Ca2Sn2Bi (space group P4/mbm) / r2SCAN+rVV10 / plasma frequency: 3.60 eV / Fermi-surface rms average of vF: 7.90 ×10⁵ m/s / product of electrical resistivity ρ and carrier mean free path λ: 31.1 ×10⁻¹⁶ Ω m² / lowest plasma frequency ωp: 3.35 eV / largest intraband plasma frequency: 4.06 eV / product of resistivity and electron mean free path along the most favourable axis: 22.2 ×10⁻¹⁶ Ω m²
La2PtGa3 (space group Fmmm) / DFT (r2SCAN) / imaginary part of the interband dielectric function at 0.5 eV: 62 / imaginary part of the interband dielectric function at 0.75 eV: 47 / imaginary part of the interband dielectric function at 1 eV: 32 / imaginary part of the interband dielectric function at 1.25 eV: 24 / imaginary part of the interband dielectric function at 1.5 eV: 18 / imaginary part of the interband dielectric function at 2 eV: 11
Ba4AsOTe (space group Cmcm) / r2SCAN+rVV10 / σ_abs/V for a small spherical nanoparticle in water at λ = 400–700 nm: 8.6 μm²/μm³ / σ_abs/V for a small spherical nanoparticle in water at λ = 700–1350 nm: 12 μm²/μm³
Rh2CoGa (space group P4/mmm) / DFT (r2SCAN) / total magnetic moment per atom: 0.78 μB/atom
Hf2NbTe (space group P4/mmm) / DFT (r2SCAN) / N_5d(EF) of Hf in states/(eV·Hf atom): 0.61 / N_4d(EF) of Nb in states/(eV·Nb atom): 0.84 / N_5s(EF) of Te in states/(eV·Te atom): 0.057 / N_5p(EF) of Te in states/(eV·Te atom): 0.097
SnTaS2 (space group P-6m2) / DFT (r2SCAN) / N_5s(EF) of Sn in states/(eV·Sn atom): 0.10 / N_5p(EF) of Sn in states/(eV·Sn atom): 0.24 / N_5d(EF) of Ta in states/(eV·Ta atom): 0.51 / N_3p(EF) of S in states/(eV·S atom): 0.077
C15H10N2O2S (space group Cc) / r2SCAN+rVV10 / mean Bader atomic volume of carbon: 10.3 Å3 / mean Bader atomic volume of hydrogen: 6.2 Å3 / mean Bader atomic volume of oxygen: 16.2 Å3 / mean Bader atomic volume of nitrogen: 14.8 Å3 / mean Bader atomic volume of sulfur: 27.4 Å3
La3ScSi2 (space group Immm) / DFT (r2SCAN) / perceptual lightness L*: 75 / a*: 3 / CIE 1976 b* coordinate: 3 / C*ab: 4